p(2×1)-O/Mo(110) (0.5 ML, threefold hollow), surface O atom (bonded to 3 Mo, and to Mo of the adsorbate; 0.1 Å above the adsorbate-free surface's top heavy atom; one of 2 alike) beside reacted MoCl5 (split into Cl4Mo (on Mo and O) and Cl (on Mo)), coverage 0.89 × 10¹⁴ cm⁻²
functional: r2SCAN+rVV10
remark: other products may be lower
min. O-Mo bond distance: 2.05 Å
maximum bond distance r_max(O–Mo): 2.15 Å
O–Mo bond length to the adsorbate: 2.14 Å